{"compound": "ZnCdS2", "space_group": "P-4m2", "system": "at p = 0.5 GPa", "method": "r²SCAN", "volumetric strain [%]": -0.717}
{"compound": "In2AlN3", "space_group": "P3m1", "system": "at 10 GPa", "method": "r²SCAN", "volumetric strain [%]": -5.487}
{"compound": "Ga2AsSb", "space_group": "P3m1", "system": "at 8 GPa", "method": "r²SCAN", "volumetric strain [%]": -9.988}
{"compound": "GaIn2AsSb2", "space_group": "P-4m2", "system": "at p = 4 GPa", "method": "r²SCAN", "volumetric strain [%]": -6.602}
{"compound": "AlGaScN3", "space_group": "I4mm", "system": "at p = 16 GPa", "method": "r²SCAN", "volumetric strain [%]": -5.953}
{"compound": "Sn3Ge4C", "space_group": "P3m1", "system": "at p = 3 GPa", "method": "r²SCAN", "volumetric strain [%]": -4.049}
{"compound": "AlGaB2N4", "space_group": "R3m", "system": "at p = 20 GPa", "method": "r²SCAN", "volumetric strain [%]": -6.628}
{"compound": "AgSnGaF6", "space_group": "P312", "system": "at 15 GPa", "method": "r²SCAN", "volumetric strain [%]": -17.53}
{"compound": "B2NP", "space_group": "P-4m2", "system": "at p = 2 GPa", "method": "r²SCAN", "volumetric strain [%]": -0.823}
{"compound": "Ga2ZnMgSr", "space_group": "I-4m2", "system": "at p = 3 GPa", "method": "r²SCAN", "volumetric strain [%]": -5.118}
{"compound": "LiCsTeCl6", "space_group": "P312", "system": "at p = 8 GPa", "method": "r²SCAN", "volumetric strain [%]": -26.74}
{"compound": "Pb2Ru", "space_group": "I4/mcm", "system": "at p = 3 GPa", "method": "r²SCAN", "volumetric strain [%]": -2.710}
{"compound": "antimony trifluoride", "space_group": "Ama2", "system": "at p = 0.5 GPa", "method": "HSE06+D3", "volumetric strain [%]": -2.605}
{"compound": "barium oxide", "space_group": "P63/mmc", "system": "at p = 2 GPa", "method": "r²SCAN", "volumetric strain [%]": -3.020}
{"compound": "ZnMgSSe", "space_group": "P63mc", "system": "at p = 4 GPa", "method": "r²SCAN", "volumetric strain [%]": -5.501}
{"compound": "Cs5CuO2Te", "space_group": "P4/mmm", "system": "at 1 GPa", "method": "r²SCAN", "volumetric strain [%]": -4.462}
{"compound": "InAlP2", "space_group": "P-4m2", "system": "at 1.5 GPa", "method": "HSE", "volumetric strain [%]": -1.797}
{"compound": "zinc silicate", "space_group": "I-42m", "system": "at p = 12 GPa", "method": "r²SCAN", "volumetric strain [%]": -8.826}
{"compound": "D022 InPd3", "system": "at p = 5 GPa", "method": "r²SCAN", "volumetric strain [%]": -2.843}
{"compound": "In2Te", "space_group": "R-3m", "system": "at p = 4 GPa", "method": "r²SCAN", "volumetric strain [%]": -10.70}
{"compound": "Sc2S3", "space_group": "R-3", "system": "at 0.5 GPa", "method": "r²SCAN", "volumetric strain [%]": -0.739}
{"compound": "SiS2", "space_group": "P3221", "system": "at 1.5 GPa", "method": "r²SCAN", "volumetric strain [%]": -3.629}
{"compound": "Ca3BaSe4", "space_group": "P4/mmm", "system": "at p = 4 GPa", "method": "r²SCAN", "volumetric strain [%]": -7.056}
{"compound": "Rh5Mg", "space_group": "R32", "system": "at p = 6 GPa", "method": "r²SCAN", "volumetric strain [%]": -2.495}
{"compound": "chalcopyrite copper indium sulfide", "space_group": "I-42d", "system": "at p = 4.5 GPa", "method": "r²SCAN", "volumetric strain [%]": -5.133}
{"compound": "scheelite-type calcium tungstate", "system": "at p = 12 GPa", "method": "HSE", "volumetric strain [%]": -11.12}
{"compound": "SnZrSSe3", "space_group": "P3m1", "system": "at p = 0.5 GPa", "method": "HSE06+D3", "volumetric strain [%]": -2.384}
{"compound": "BeCdO2", "space_group": "I-42d", "system": "at 12 GPa", "method": "r²SCAN", "volumetric strain [%]": -7.209}
{"compound": "GeSi5C5Sn", "space_group": "P3m1", "system": "at p = 10 GPa", "method": "r²SCAN", "volumetric strain [%]": -5.178}
{"compound": "epsilon-indium monoselenide", "system": "at p = 4 GPa", "method": "r²SCAN+D3(BJ)", "volumetric strain [%]": -9.919}
{"compound": "MoSbBi", "space_group": "I4/mmm", "system": "at p = 1 GPa", "method": "rVV10", "volumetric strain [%]": -2.035}
{"compound": "Al5GaN4P2", "space_group": "P3m1", "system": "at p = 4.5 GPa", "method": "r²SCAN", "volumetric strain [%]": -2.882}